{"compound": "AgBiSTe", "space_group": "R3m", "method": "r2SCAN", "directionally averaged hole effective mass (harmonic mean) [m₀]": 0.259}
{"compound": "InAlGaB2N5", "space_group": "Cm", "system": "-1.6% (001) biaxial strain", "method": "DD-r2SCANH", "calculated lowest direct band-gap energy E_dir [eV]": 3.766}
{"compound": "HgSrF4", "space_group": "P4/mmm", "system": "cell parameters taken from CaHgF4", "method": "r2SCAN", "absorption edge at α = 10 μm⁻¹ [eV]": 4.933, "power reflection coefficient at 589 nm [%]": 6.030, "n(589 nm)": 1.651, "k (589 nm)": 0.000, "n(193 nm)": 1.693, "k (193 nm)": 0.309}
{"compound": "Cd2ZnMg2O5", "space_group": "Imm2", "method": "PBEsol", "electron effective mass [m₀]": 0.18}